Calculated properties

| formula | symmetry | system | experiment | method | remark | result |
|---|---|---|---|---|---|---|
| Al₃Co₃V₂NbLi₃ | Imm2 | - | - | DFT (r2SCAN) | - | volume 12 Å³/atom |
| B₃N₂P | I4̄m2 | uniaxial strain ε = +1.5% along [100] | - | DFT (PBEsol) | - | lattice constant c 11.82 Å; density 3.294 g/cm³; mean distance to the nearest neighbour 1.671 Å; shortest distance from P to its first shell of neighbours 1.865 Å; longest distance from P to its first shell of neighbours 1.875 Å; mean transverse strain -0.206 % |
| In₅As₂Sb₃ | R3m | - | - | DFT (PBEsol) | without LO-TO splitting | top optical phonon 207 cm-1 |
| CuLiNaPS₄ | I4̄ | biaxially strained by +0.8% in the (001) plane | - | r2SCAN+D3(BJ) | - | static permittivity 8 |
| PbScO2F | P21/m | - | - | DFT (PBEsol) | - | density 6.532 g/cm³; mean distance to the nearest neighbour 2.068 Å; lattice constant b 3.876 Å; lattice constant c 8.007 Å; β of the conventional cell 92.12 °; mean distance from the Sc site to its 4 nearest neighbours 2.029 Å |
| ZnCaSbH | R3̄m | - | - | PET-MAD-S 1.6 (machine-learned potential) | - | elastic constant C44 30.98 GPa; Poisson's ratio (Hill average) 0.216; longitudinal speed of sound in a polycrystal 4.383 km/s; transverse speed of sound in a polycrystal 2.637 km/s; elastic Debye temperature 315.9 K |
| TlKH₂Cl₄ | I422 | - | - | DFT (PBEsol) | - | bulk modulus 18 GPa |
| Mg4SnSe5 | Immm | - | - | DFT (PBEsol) | - | transverse speed of sound in a polycrystal 2.829 km/s; elastic Debye temperature 335.1 K |
| ZnSc2GeN4 | I-4 | - | - | PET-MAD-S 1.6 (machine-learned potential) | - | shear modulus (Hill average) 59.85 GPa; Young's modulus (Hill average) 159.2 GPa; elastic constant C11 202.5 GPa; elastic constant C12 132.3 GPa; elastic constant C13 133.4 GPa; elastic constant C33 199.3 GPa |
| ScCdGaAl intermetallic | Pmmm | - | - | SevenNet-l3i5 (machine-learned potential) | - | volume 19 Å³/atom |
| sodium zinc antimonide NaZnSb | P6₃mc | - | - | DFT (r2SCAN) | doubtful: it includes the strain energy of another functional's geometry | energy of formation -0.4 eV/atom |
| NaRbTeBr₆ | P312 | - | - | PBEsol+D4 | - | bulk modulus 10 GPa |
| copper tin bismuth telluride CuSnBiTe | R3m | - | - | hybrid DFT (HSE06) | without LO-TO splitting | top optical phonon 195 cm-1 |
| YZr3 | P4/mmm | - | - | vdW-DF-cx | - | density of states within about 0.2 eV of the Fermi level 1.595 states/eV per atom; mean Fermi velocity 2.739 10⁵ m/s |
| Zn₃CdSe₃Te | P3m1 | - | - | DFT-LDA | without LO-TO splitting | top optical phonon 232 cm-1 |
| MnCo₂Al intermetallic | Fm3̄m | - | - | AM05 | - | density of states within about 0.2 eV of the Fermi level 0.546 states/eV per atom; mean Fermi velocity 1.568 10⁵ m/s; spin polarisation near the Fermi level 81.06 %; largest spin moment on one atom 2.613 μB |
| Y₃LuCo₄ intermetallic | Cm | - | - | MS-B86bl | - | density of states within about 0.4 eV of the Fermi level 1.099 states/eV per atom |
| Ga₂AsP | P4̄m2 | 4/4 SL | GaP0.5As0.5 (alloy, F-43m): band gap = 2.05 eV | MN12-SX | - | calculated band gap 1.8 eV |
| Sr2Ag2Al | Immm | - | - | DFT (PBEsol) | without LO-TO splitting | top optical phonon 232 cm-1 |
| AlGa₃Sb₃As | Cm | - | - | DFT (PBEsol) | - | shear modulus (Hill average) 32.96 GPa; Young's modulus (Hill average) 82.69 GPa; highest zone-centre vibration of the computed cell 330.4 cm⁻¹; Poisson's ratio (Hill average) 0.255; Vickers hardness (empirical estimate) 4.977 GPa; longitudinal speed of sound in a polycrystal 4.394 km/s |
| GaBP₂ | P3m1 | biaxially strained by +3% in the (0001) plane | - | revTPSS | - | calculated smallest direct gap 0.333 eV |
| SrPtGa3 | I4mm | at 5 GPa | - | r2SCAN+rVV10 | - | density of states within about 0.2 eV of the Fermi level 0.359 states/eV per atom |
| Hf2MnRu | Fm-3m | on the lattice of Ta2MnRu | - | DFT-LDA | - | net moment 0.0 μB/atom |
| HfAg₂Cs₂Se₃S | P1 | - | - | hybrid DFT (HSE06) | - | density 5.310 g/cm³; mean distance to the nearest neighbour 2.773 Å; lattice constant a 6.321 Å; lattice constant b 6.348 Å; lattice constant c 7.889 Å; mean distance from Se to its 3 nearest neighbours 2.653 Å |
| Pt₂Cl₅F₃ | Cm | - | - | hybrid DFT (HSE06) | - | volume 20 Å³/atom |
| SrLa₂ intermetallic | I4/mmm | - | - | DFT-LDA | - | volume 37 Å³/atom |
| hcp Al | P63/mmc | +1.2% shear strain between [1-100] and [0001] | - | DFT-LDA | - | lowest optical phonon at the zone centre (negative if imaginary) 153.4 cm⁻¹ |
| Na₄Cs₄PoTe₃ | I4mm | - | - | DFT (PBEsol) | - | mean electronic relative permittivity 4.594; long-wavelength refractive index (mean over directions) 2.143 |
| magnesium tantalum niobium nitride Mg₄TaNbN₆ | Cm | biaxially strained by +1.6% in the (100) plane | - | DFT (r2SCAN) | without LO-TO splitting | top optical phonon 844 cm-1 |
| zirconium titanium oxide ZrTi₅O₆ | P6̄2m | - | - | PBEsol+DMFT | - | largest lasting moment of a d shell in the paramagnet 0.030 μB; largest instantaneous moment of a d shell 1.458 μB; mass enhancement of the quasiparticles 1.206 |
| Mo₂Al intermetallic | Cmcm | - | - | r2SCAN+D3(BJ) | - | energy of formation -0.1 eV/atom |
| HfSnSi₂O₈ | Cmmm | lattice fixed to that of SnGeSi₂O₈ | - | HSE06+BSE | - | binding energy of the lowest direct exciton 0.462 eV; refractive index at 589 nm with excitons 1.959 |